When cubic Li<sub>6</sub>PdBr<sub>8</sub> [Fm-3m, cubic] is calculated with r2SCAN+rVV10, the calculated density is 4.08 g/cm^3, the energy above the lowest-energy combination of other phases is 15 meV atom⁻¹ and the energy of cohesion is 3.19 eV/atom. We ran PBE on tetragonal BaSnSb<sub>2</sub> [I-42d, tetragonal] and found that its calculated density is 5.33 g/cm^3, its energy above the lowest-energy combination of other phases is 126 meV atom⁻¹, its energy of cohesion is 3.05 eV/atom and its density of states at the Fermi level is 0.11 per eV per atom. When rhombohedral CsInO<sub>2</sub> [R-3m, rhombohedral] is calculated with r2SCAN, the calculated density is 6.84 g/cm^3, the energy above the lowest-energy combination of other phases is 46 meV atom⁻¹ and the energy of cohesion is 3.82 eV/atom. When tetragonal Mg<sub>3</sub>PN [I4/mcm, tetragonal] is calculated with r2SCAN+rVV10, the calculated density is 2.75 g/cm^3, the energy above the lowest-energy combination of other phases is -31 meV atom⁻¹ and the energy of cohesion is 3.69 eV/atom. When rhombohedral Na<sub>4</sub>NiOF<sub>4</sub> [R-3m, rhombohedral] is calculated with r2SCAN+U, the calculated density is 3.51 g/cm^3 and the energy above the lowest-energy combination of other phases is 81 meV atom⁻¹. When hexagonal RbLiWO<sub>4</sub> [P6<sub>3</sub>, hexagonal] is calculated with PBE, the calculated density is 4.18 g/cm^3, the energy above the lowest-energy combination of other phases is -36 meV atom⁻¹ and the energy of cohesion is 5.59 eV/atom. We ran r2SCAN+U on tetragonal CrLaO4 [I41/amd] and found that its calculated density is 4.71 g/cm^3 and its energy above the lowest-energy combination of other phases is -1 meV atom⁻¹. We ran PBE on orthorhombic CaRu<sub>2</sub>Ge<sub>2</sub> [Fddd, orthorhombic] and found that its calculated density is 6.49 g/cm^3, its energy above the lowest-energy combination of other phases is 33 meV atom⁻¹, its energy of cohesion is 5.04 eV/atom and its density of states at the Fermi level is 0.22 per eV per atom. When HgCd(SCN)4 [I-4] is calculated with r2SCAN, the calculated density is 3.16 g/cm^3, the energy above the lowest-energy combination of other phases is 306 meV atom⁻¹ and the energy of cohesion is 4.35 eV/atom. When it is measured, the density is 3.254 g/cm³ (tetragonal, X-ray density). We ran PBE on orthorhombic Dy<sub>3</sub>Tl<sub>5</sub> [Cmcm, orthorhombic] and found that its calculated density is 11.53 g/cm^3, its energy above the lowest-energy combination of other phases is -14 meV atom⁻¹ and its density of states at the Fermi level is 0.57 per eV per atom. We ran r2SCAN on orthorhombic Ti<sub>3</sub>Co<sub>4</sub>Ge<sub>3</sub> [Imm2, orthorhombic] and found that its calculated density is 7.32 g/cm^3, its energy above the lowest-energy combination of other phases is 15 meV atom⁻¹, its energy of cohesion is 4.99 eV/atom and its density of states at the Fermi level is 0.34 per eV per atom. We ran r2SCAN on orthorhombic Cs<sub>4</sub>Ni<sub>3</sub>IrO<sub>8</sub> [Amm2, orthorhombic] and found that its calculated density is 4.73 g/cm^3, its energy above the lowest-energy combination of other phases is 37 meV atom⁻¹ and its energy of cohesion is 4.18 eV/atom. We ran PBE on hexagonal Ti<sub>5</sub>CuAs<sub>3</sub> [P6<sub>3</sub>/mcm, hexagonal] and found that its calculated density is 6.39 g/cm^3, its energy above the lowest-energy combination of other phases is 41 meV atom⁻¹, its energy of cohesion is 5.07 eV/atom and its density of states at the Fermi level is 0.56 per eV per atom. We ran r2SCAN on orthorhombic Ba<sub>2</sub>BeO<sub>3</sub> [Cmc2<sub>1</sub>, orthorhombic] and found that its calculated density is 4.87 g/cm^3 and its energy of cohesion is 5.49 eV/atom. When tetragonal Cs<sub>4</sub>Sn<sub>3</sub>I<sub>2</sub>Br<sub>10</sub> [P4/m, tetragonal] is calculated with r2SCAN+rVV10, the calculated density is 4.51 g/cm^3, the energy above the lowest-energy combination of other phases is 33 meV atom⁻¹, the energy of cohesion is 2.97 eV/atom and the density of states at the Fermi level is 0.17 per eV per atom. We ran r2SCAN on beta-USi<sub>2</sub> [P6/mmm, hexagonal] and found that its calculated density is 8.83 g/cm^3, its energy of cohesion is 5.35 eV/atom and its density of states at the Fermi level is 0.67 per eV per atom. Experimentally, USi2 (P6/mmm) has a density of 9.25 g/cm³ (β, hexagonal, X-ray density).